Computed values

| formula | space group | method | remark | ΔH_f [eV per atom] | measured |
|---|---|---|---|---|---|
| BaSr4La | Amm2 | PET-OMat-S (machine-learned potential) | - | 0.11 | - |
| HfV2SnS8 | P2/m | optB86b-vdW | doubtful: it includes the strain energy of another functional's geometry | -1.00 | - |
| PdAuAl2 | P-3m1 | MACE-MPA-0 (machine-learned potential) | - | -0.52 | - |
| ordered Sc0.4In0.2Ga0.4N | R3m | revTPSS | doubtful: it includes the strain energy of another functional's geometry | -0.77 | - |
| Ir2CdGa | Fm-3m | RPA@r²SCAN | doubtful: it includes the strain energy of another functional's geometry | -0.10 | - |
| KHgBr3 | Pm-3m | PET-MAD-S 1.6 (machine-learned potential) | - | -1.19 | KHgBr3 (phase not stated): formation enthalpy -550.2 kJ/mol |
| NbZn2Sn | P4/mmm | PET-MAD-S 1.6 (machine-learned potential) | - | -0.08 | - |
| C2H9N5S7 | P-1 | rVV10 | - | 0.07 | - |
| ordered Cd0.6Zn0.4Te | Cm | vdW-DF-cx | doubtful: it includes the strain energy of another functional's geometry | -0.30 | - |
| Ti3Mo5 | P4/mmm | vdW-DF-cx | doubtful: it includes the strain energy of another functional's geometry | -0.13 | - |
| Sc2SiO5 | Pnma | LAK | doubtful: it includes the strain energy of another functional's geometry | -3.58 | - |
| Hf2TaCo9 | R-3m | LDA | doubtful: it includes the strain energy of another functional's geometry | -0.31 | - |